SevenNet-l3i5 (machine-learned potential) predicts that a neutral Ca-site vacancy (V_Ca) (site 2 of 3) in tetragonal YCa₃ (space group P4/nmm, #129) (32-atom simulation cell, Ca-rich chemical potentials) has a ΔEf of 0.77 eV.
r2SCAN+SOC predicts that tetragonal In₄ZrHf₃N₈ (space group I4mm, #107) has a D(E) averaged from about 0.4 eV below to about 0.4 eV above EF of 0.169 states/eV per atom.
PET-MAD-S 1.6 (machine-learned potential) predicts that trigonal Sc₃As₂S (space group P3̄m1, #164) has a B0 of 85 GPa.
r²SCAN gives a thin film exposing the (101) face of AlAg₆ (~9 Å thick ({771} of the parent cubic lattice), outermost Ag replaced by Cu) a vacuum work function of 4.21 eV.
rMS-RPBEl gives a neutral Se-on-Pd antisite (Se_Pd) (next to 6 Se) in rhombohedral Pd₃Se₄ (space group R3̄m, #166) (28-atom simulation cell, Pd-rich chemical potentials) (remark: doubtful: it includes the strain energy of another functional's geometry) a ΔEf of 2.32 eV.
r²SCAN gives the (11-20) surface of Nb4AuSiC2 (space group P-6m2) (4.8 Å film) a ⟨dNN⟩ of 2.243 Å, a height difference between the highest and lowest nuclei in the film of 3.441 Å and a minimum interatomic distance of 2.033 Å.
LDA gives monoclinic Mo₃W₂S₉Se (space group Cm, #8) (remark: doubtful: it includes the strain energy of another functional's geometry) an enthalpy of formation of -1.02 eV atom⁻¹.
HSE06 gives orthorhombic Ga₂HgZn₃V₂ (space group Fmmm, #69) a theoretical electronic band gap of 0.00 eV.
MACE-MPA-0 (machine-learned potential) gives tetragonal GaNi₂Ti₂ (space group P4/mbm, #127) (remark: without LO-TO splitting) a highest-frequency Γ mode without LO–TO splitting of 266 cm-1.
r2SCAN+SOC gives hexagonal SnTi₄SiN₂ (space group P6̄m2, #187) a D(E) averaged from about 0.4 eV below to about 0.4 eV above EF of 0.552 states/eV per atom.
mBEEF predicts that a sheet of AgInP2Se6 (space group P-31c) (4 layers) has a hole effective mass mh* harmonically averaged over directions of 0.982 m₀.
HSE06 predicts that the (110) surface of Pt2Ni3Al5 (space group P2/m) (10.9 Å film) has a theoretical electronic band gap of 0.00 eV.
HSE06 gives the (101) surface of U2SbN2 (space group I4/mmm) (7.3 Å film) a maximum local spin moment of 1.506 Bohr magnetons.
HSEsol gives H replacing O (H_O) (site 4 of 6) in triclinic P₂WO₈ (space group P1̄, #2) (1 of 32 replaced) (remark: doubtful: a hybrid seldom loses a moment, so this one has probably kept a false state from its start) a theoretical largest Eg near the Fermi energy of 3.307 eV, a theoretical HOMO-LUMO energy gap ΔEHL of 0.000 eV, a net spin magnetic moment per cell of 0.000 Bohr magnetons and a maximum local spin moment of 0.132 Bohr magnetons.
PBEsol predicts that the (001) facet of monoclinic silver(I) sulfite (Ag₂SO₃) (space group P2₁/c, #14) (9.4 Å slab) has an E_vac − E_VBM of 6.08 eV.
HSE06 predicts that the (010) facet of orthorhombic ZrCa₂O₄ (space group Pbam, #55) (19.6 Å slab) has a surface energy σ of 1.16 J/m^2.